First-principles data

With r²SCAN, we obtain for the (10-10) surface of wurtzite InN [P63mc] (15.3 Å film) a conduction band minimum below the vacuum level of 4.94 eV. Experimentally, InN (P63mc) has an electron affinity of 5.8 eV (approximate value). With GGA-PBE, we obtain for the (001) facet of tetragonal BiIn [P4/nmm] (14.6 Å film) (remark: doubtful) a D(E) averaged from about 0.2 eV below to about 0.2 eV above E$_F$ of 0.331 states/eV per atom. With r²SCAN, we obtain for the (11$\bar{2}$0) facet of trigonal AlInP$_2$ [P3m1] (14.0 Å film) a γ$_{surf}$ of 0.72 J/m^2. With SevenNet-0 (machine-learned potential), we obtain for the (001) facet of monoclinic ZrO$_2$ [P2$_1$/c] (7.8 Å film) a γ$_{surf}$ of 1.16 J/m^2. As measured, ZrO2 (monoclinic, P21/c) has a mean surface energy of 1.9 J/m² (surface enthalpy, derived from experimental data). With r²SCAN, we obtain for monoclinic Mo$_4$Se$_3$Te$_5$ [Cm] (remark: doubtful: it includes the strain energy of another functional's geometry) a formation energy per atom of -0.44 eV per atom. Calculations on P substituting for S (site 3 of 3) in W2S3Se [P3m1] (1 in 12) with GFN1-xTB (tight binding) yield a calculated largest gap near E$_F$ of 0.890 eV and a calculated gap between the highest occupied and lowest unoccupied levels of 0.000 eV. Calculations on monoclinic Sb$_4$SeTe$_5$ [Cm] with GGA-PBE yield a lowest zone-centre optic mode frequency (negative when imaginary) of 33.42 1/cm. Calculations on a 2D slab of Janus SnSSe [P3m1] (1 layer) with LDA (remark: doubtful) yield a conduction band minimum below the vacuum level of 5.93 eV. Calculations on orthorhombic BPC$_2$ [P222$_1$] with HSE06@PBE yield a calculated min. direct gap of 1.567 eV. Calculations on trigonal Zn$_6$Sr$_3$Sb$_5$As [P31m] with PET-OMAD-S (machine-learned potential) yield a volume of 25.6 Å³/atom. Calculations on substitutional Ta on the Sc site in B2 AgSc (1 in 16) with optB86b-vdW yield a D(E) averaged from about 0.4 eV below to about 0.4 eV above E$_F$ of 1.043 states/eV per atom. With revPBE, we obtain for the (10$\bar{1}$0) facet of wurtzite AlAs (3.5 Å film) a valence band maximum below the vacuum level of 5.41 eV. When AlAs (F-43m) is measured, the ionisation energy is 6 eV.